Calculated properties

r²SCAN gives FeCoPd4 in P4/mmm a ħω_p (intraband, unscreened) of 6.50 eV, a lowest of the three principal unscreened plasma energies of 5.61 eV, a lowest volume plasmon energy Ep of 8.31 eV, a LSPR quality factor −ε′/ε″ (λ = 633 nm) of 0.51, a total solar absorptance of an opaque surface of 31 % and a T_vis of a 10 nm film of 20 %.
r²SCAN gives ScMg2Sn3 in Cmmm a ħω_p (intraband, unscreened) of 6.16 eV, a lowest of the three principal unscreened plasma energies of 5.13 eV, a lowest volume plasmon energy Ep of 13.46 eV, a LSPR quality factor −ε′/ε″ (λ = 633 nm) of 0.61, a total solar absorptance of an opaque surface of 30 % and a T_vis of a 10 nm film of 21 %.